Calculations on the (110) surface of MnFe2Sn3 (space group Cmmm) with r2SCAN meta-GGA yield a work function of 4.33 eV.
With r2SCAN meta-GGA, we obtain for the TiCoB3 (111) surface (space group Cmcm) (no spin) a work function of 4.61 eV.
With r2SCAN meta-GGA, we obtain for the CeCoGa (31-1) surface (space group C2/m) (no spin) a work function of 3.28 eV.
Calculations on the Y5Tl2Te2 (100) surface (space group Cmce) with r2SCAN meta-GGA yield a work function of 3.43 eV.
Calculations on the Li2CaPt3 (0001) surface (space group P6/mmm) with r2SCAN meta-GGA yield a work function of 2.75 eV.
Calculations on the Ca2Pd2Sb (11-1) surface (space group C2/c) with r2SCAN meta-GGA yield a work function of 3.37 eV.
With r2SCAN meta-GGA, we obtain for the V5GeSi2 (111) surface (space group I4/mcm) a work function of 4.20 eV.
Calculations on the PaZr2 (11-22) surface (space group P-6m2) with r2SCAN+rVV10 yield a work function of 3.73 eV.
With r2SCAN meta-GGA, we obtain for the (11-23) surface of Fe6AlGe (space group R-3m) a work function of 4.34 eV.
Calculations on the Ho2Rh3Si5 (010) surface (space group Ibam) with r2SCAN meta-GGA yield a work function of 4.09 eV.
With r2SCAN meta-GGA, we obtain for the (111) surface of Sc3Tl (space group Pm-3m) a work function of 3.81 eV.
With r2SCAN meta-GGA, we obtain for the (21-31) surface of beta-Nb2C (space group P-31m) a work function of 3.70 eV.